When a (100)-oriented Ga2AlPAs2 surface (I-4m2, no. 119) (5.9 Å film) is calculated with HSE06@PBE, the electron affinity is 4.8 eV.

When the (110) surface of galena (PbS) (Fm-3m) (8.5 Å film) is calculated with HSE, the electron affinity is 3.0 eV. Experiment gives PbS (Fm-3m) an electron affinity of 4.6 eV (300 K).